## Mg5Lu (P4/mmm)
vdW-DF-cx results
calculated bandgap: 0.00 eV

## Zn3GeS4 (Pmm2)
HISS results
calculated bandgap: 1.85 eV

## C38H22 (P2_1/c), P = 2 GPa
rVV10 results
remark: doubtful: the cell isn't fully relaxed
calculated bandgap: 1.16 eV

## Ca2Zn4AlGa3 (C222), on the lattice of Ca2Zn4AlSn3
HSE06 results
calculated bandgap: 0.00 eV

## Rb2AgYF6 (Fm-3m), in the Rb2KYF6 lattice
B3LYP results
calculated bandgap: 5.20 eV

## Nb2WHfO8 (Cmmm)
HSE06 results
remark: doubtful
calculated bandgap: 0.47 eV

## La2Bi2In2O (I4/mmm)
HSE06 results
calculated bandgap: 0.00 eV

## C8H2I4O4 (C2/m)
HSE06+D3(BJ) results
calculated bandgap: 3.38 eV

## Au2CdSiS2Se2 (C2)
PBEsol results
calculated bandgap: 0.67 eV

## CF5NS2 (P-1), +1% isotropic strain within the (100) plane
HSE06+D3 results
calculated bandgap: 4.77 eV

## C4H9PO4S (Pc)
rVV10 results
calculated bandgap: 3.73 eV

## Ni2BiSbO8 (Immm), in the Fe2BiSbO8 lattice
PBEsol results
calculated bandgap: 0.00 eV